Computed values

## amorphous 1:3:6 indium-gallium-zinc oxide, O atom (bonded to 2 Ga and 1 Zn; 3.40 Å from the defect) at an O vacancy holding one H (charge -1; as H on metal; the missing O was bonded to 1 Ga and 3 Zn; nearest metals Zn at 1.4 Å, Zn at 1.4 Å, Zn at 1.6 Å, Zn at 3.4 Å and Zn at 3.4 Å)
HSE06 on r²SCAN geometries results
remark: such values missed their lab check; a learned potential made the glass; metals trap two of the electrons, and in HSE06 such forms are almost never as stable as charge +1
¹⁷O QCC (C_Q): 5.22 MHz

## Σ37 (610)[001] symmetric tilt grain boundary in diamond-cubic Ge
r²SCAN results
remark: may depend on the cell's size
distance from the center of the largest interstitial hole to the nearest nucleus: 2.78 Å

## 2-atom Al nucleus on a Rh(111) substrate, lowest-energy structure found, unreacted with the surface
RPBE results
remark: the same calculation in r2SCAN+rVV10 missed its lab check
cluster binding energy per atom vs. separated adatoms on the surface (positive = bound): 0.04 eV
energy cost of splitting off one atom as an isolated adatom: 0.09 eV
E_form per atom (vs. bulk metal): -0.84 eV
mean adsorption energy per atom relative to free atoms (positive = exothermic): 4.00 eV

## the gas-phase reaction Si(iBu)4 → SiH(iBu)3 + Me2C=CH2
ωB97M(2)//PBE0-D3(BJ) results
remark: not checked against measurements
HTS − H_reactants at 298 K, single step: 334.3 kJ mol⁻¹

## IrH(PF3)4 adsorbed on Si-terminated IrSi(011) (axes b < a < c) precovered with 5.1 Cl per nm², lateral cell area: 1.57 nm²
RPBE//rev-vdW-DF2 results
remark: a rough estimate, and no saddle
penetration energy of the molecule through the preadsorbed layer vs. gas phase: 2.83 eV

## Al–H bond cleavage in AlH(N(CH₃)₃)* to form Al(N(CH₃)₃)* and H* on Pt(111)
harmonic transition-state theory on rev-vdW-DF2 results
remark: this method missed its lab check on barriers; the saddle is mainly another motion than the bond's breaking
log₁₀(k_−1/s⁻¹), reverse step, per site with θ = 1 for each reacting adsorbate, T = 300 °C: 5.6

## L12 scandium trialuminide, Al_Sc defect
PBEsol results
remark: not checked against measurements
change in defect formation energy at -1.5% volumetric strain under hydrostatic deformation: 6 meV
change in defect formation energy at +1.5% volumetric strain under hydrostatic deformation: -8 meV
change in defect formation energy at -2% biaxial strain in the (001) plane: -1 meV
change in defect formation energy at +2% biaxial strain in the (001) plane: -25 meV
formation energy change ΔE_form (uniaxial stress ∥ [100], -1% strain): 1 meV
formation energy change ΔE_form (uniaxial stress ∥ [100], +1% strain): -4 meV

## pristine molybdenum (110) substrate, C atom (in C6H13S; bonded to 2 H and 2 C; one of 4 alike) of reacted HexSH (split into C6H13S (on Mo) and H (on Mo)), adsorbate coverage of 0.89 per nm²
r²SCAN on r²SCAN+rVV10 geometries results
remark: other products may be lower
ground-state QTAIM charge of C: 0.06 e
Bader charge of C with the core hole (hole charge included): -1.09 e
adsorbate's uptake of Bader electrons in response to core ionisation (overstates the charge transfer): 0.40
range of initial-state C 1s core-level shifts among like atoms (max − min): 0.43 eV